Calculated properties

Q: What does PBEsol on HSE06 geometries give for manganese replacing gallium adjacent to arsenic replacing nitrogen in GaN (gallium nitride) (charge 0, spin 2, about C3v symmetry, nucleus: Ga with 4 N at 1.92 to 1.96 Å, 3.26 Å from the atom with the most spin, mean of 6 alike)?
A: The ⁶⁹Ga quadrupole coupling constant is -8.00 MHz and the atomic spin population (Voronoi partitioning) is 0.013 electrons.